At the r²SCAN+SOC level, CsKH2S2 in No. 6 (ε_biax = +1% in the (100) plane) shows a V/N of 28.0 Å³/atom.
According to r2SCAN, MgCuPtAl in No. 216 has a crystal density of 8.957 g/cc, an average nearest-neighbor distance of 2.652 Å, a lattice constant a of 6.125 Å and a mean distance between the copper site and the 8 closest atoms of 2.652 Å.
According to MACE-MPA-0+D3(BJ) (machine-learned potential), SnWMoS6 in Cm (+1% uniaxial strain along [010]) has a V/N of 19.6 Å³/atom.
According to HSE12, Al3Si in No. 221 (in the unit cell of Al3Ge) has a calculated E_g of 0.00 eV.
According to LAK, wurtzite GaAs in P63mc has a calculated minimum direct energy gap of 1.038 eV. As measured, GaAs (sphalerite, F-43m) has a band gap of 1.43 eV (at Γ).
According to PBEsol, Y3As2Bi in No. 164 (ε_biax = +0.8% in the (0001) plane) (remark: without LO-TO splitting) has a maximum zone-center phonon frequency (no LO-TO splitting) of 197 cm⁻¹.
According to PET-OMAD-S+D3(BJ) (machine-learned potential), NOBrF4 in No. 108 (under 3 GPa pressure) has a V/N of 13.3 Å³/atom.
At the AM05 level, MnCuGa in No. 194 (remark: doubtful: it includes the strain energy of another functional's geometry) shows a formation energy per atom of -0.05 eV/atom.
According to r²SCAN+D3(BJ)+SOC, W2AuPd3 in No. 25 (uniaxially strained by +2.4% along [001], zero transverse strain) has a D(E) averaged from about 0.2 eV below to about 0.2 eV above E_F of 0.527 states/eV per atom, a strain energy of 11.25 meV per atom and a uniaxial stress (+ tensile, − compressive) of 9.546 GPa.
At the PBEsol level, Sr2Ca2Zn2P2BiSb in No. 8 shows a lowest Γ-point phonon frequency excluding acoustic modes (imaginary reported as negative) of 38.91 cm⁻¹.
At the vdW-DF-C09 level, Hg2SnPbP4 in I-4 shows a V/N of 26.1 Å³/atom.
At the HSE06 level, Sc2AlN3 in Immm (at 10 GPa) shows a calculated E_g of 1.48 eV.
At the rMS-RPBEl level, MoN in P63/mmc (-2.4% biaxial strain in the (10-10) plane) shows a D(E) averaged from about 0.2 eV below to about 0.2 eV above E_F of 0.360 states/eV per atom, a strain energy of 29.55 meV per atom and a mean in-plane normal stress in the tension-positive convention of -19.65 GPa.
At the LDA level, CaTiNi2 in No. 123 shows a V/N of 15.3 Å³/atom.
According to rVV10, Li2H6PtO6 in No. 147 (ε_biax = -1.5% in the (0001) plane) has a strain energy of 1.278 meV per atom and a mean in-plane normal stress in the tension-positive convention of -1.849 GPa.
At the PBEsol level, HfSi2C3 in No. 156 (remark: doubtful) shows a low-frequency dielectric constant of 15.9.